According to r2SCAN molecular dynamics, one impact of a neutral 25 eV Ar atom on rearranged amorphous Si3N4 with F and NH (incident along the normal, on a line that passes 0.33 Å from H 1.0 Å below the top and 0.78 Å from N 1.8 Å below the top, slab at 0 K, at the moment of the greatest force on the projectile) (remark: the total energy wasn't well conserved; one trajectory, not a mean; a learned potential made the glass) has a projectile kinetic energy of 13.32 eV. According to r2SCAN molecular dynamics, one impact of a neutral 25 eV Ar atom on amorphous SiO2 with 1.4 free OH per nm² (incident along the normal, aimed at a point 0.1 Å from the highest Si atom, on a line that passes 1.28 Å from O at the top and 1.96 Å from H 0.1 Å above the top, slab at 0 K, depths below the host's highest atom, negative above it) (remark: one trajectory, not a mean; a learned potential made the glass) has a projectile kinetic energy at 1.2 fs of 25.01 eV, a projectile kinetic energy at 7.1 fs of 24.85 eV, a projectile kinetic energy at 13.1 fs of 23.54 eV, a projectile kinetic energy at 19.4 fs of 18.12 eV, a projectile kinetic energy at 28.3 fs of 5.20 eV and a projectile kinetic energy at 49.3 fs of 2.55 eV. According to r2SCAN molecular dynamics, one impact of a neutral 15 eV He atom on pristine W(100) (normally incident, aimed 1.16 Å from one top-layer W atom and 1.63 Å from another, substrate temperature 0 K, depths relative to the highest substrate atom, negative above it) (remark: one trajectory, not a mean) has a projectile kinetic energy at 0.5 fs of 14.96 eV, a projectile kinetic energy at 2.9 fs of 14.83 eV, a projectile kinetic energy at 5.3 fs of 14.49 eV, a projectile kinetic energy at 7.8 fs of 13.50 eV, a projectile kinetic energy at 10.5 fs of 9.28 eV and a projectile kinetic energy at 13.9 fs of 5.82 eV. According to r2SCAN molecular dynamics, one impact of a neutral 50 eV Ar atom on pristine Cu(111) (normal impact on a slab at 0 K, aimed 0.1 Å away from the topmost Cu, with a top Cu atom 0.10 Å off the incident axis and another Cu, 2.1 Å deep, 1.36 Å off it, signed depth from the topmost host atom, negative outward) (remark: one trajectory, not a mean) has a projectile kinetic energy at 31.4 fs of 4.22 eV, a projectile kinetic energy at 44.1 fs of 4.95 eV, a projectile kinetic energy at 58.1 fs of 5.17 eV, a projectile kinetic energy at 70.9 fs of 5.22 eV and a projectile kinetic energy at 83.8 fs of 5.23 eV. According to r2SCAN molecular dynamics, one impact of a neutral 25 eV Ar atom on uncovered (-111) face of HfO2 in the monoclinic phase (incident along the normal, aimed at a point 0.1 Å from the highest Hf atom, on a line that passes 1.69 Å from O at the top and 0.10 Å from Hf 0.9 Å below the top, slab at 0 K, depths below the host's highest atom, negative above it) (remark: one trajectory, not a mean) has a projectile kinetic energy at 39.4 fs of 9.56 eV, a projectile kinetic energy at 48.5 fs of 11.24 eV, a projectile kinetic energy at 57.3 fs of 11.44 eV and a projectile kinetic energy at 66.1 fs of 11.44 eV. At the r2SCAN molecular dynamics level, one impact of a neutral 5 eV H atom on dimerized Si(100) (2×1) with a single Cl chemisorbed on every dimer atom (incident along the normal, on a line that passes 1.91 Å from Si 1.2 Å below the top and 0.14 Å from Si 2.5 Å below the top, slab at 0 K, depths below the host's highest atom, negative above it) (remark: one trajectory, not a mean) shows a projectile kinetic energy at 40.2 fs of 4.13 eV. According to r2SCAN molecular dynamics, one impact of a neutral 48 eV Ar atom on graphite(0001) (incident along the normal, aimed at a point 0.1 Å from the highest C atom, on a line that passes 0.10 Å from C at the top and 1.36 Å from C at the top, slab at 0 K, depths below the host's highest atom, negative above it) (remark: one trajectory, not a mean) has a projectile kinetic energy at 0.9 fs of 48.03 eV, a projectile kinetic energy at 5.1 fs of 47.79 eV, a projectile kinetic energy at 9.4 fs of 45.64 eV, a projectile kinetic energy at 14 fs of 36.06 eV, a projectile kinetic energy at 18.3 fs of 18.37 eV and a projectile kinetic energy at 20.5 fs of 9.83 eV. According to r2SCAN molecular dynamics, one impact of a neutral 14.3 eV Xe atom on pristine Pt(111) (θi = 45° from the normal, impact parameters b1 = 1.17 Å and b2 = 1.94 Å (both top-layer Pt), Ts = 0 K, depth = 0 at the topmost host atom, negative above) (remark: one trajectory, not a mean) has a projectile kinetic energy at 84.3 fs of 7.05 eV, a projectile kinetic energy at 92.6 fs of 5.87 eV, a projectile kinetic energy at 134.2 fs of 7.28 eV, a projectile kinetic energy at 173.5 fs of 7.55 eV, a projectile kinetic energy at 232 fs of 7.54 eV and a projectile kinetic energy at 271.1 fs of 7.49 eV.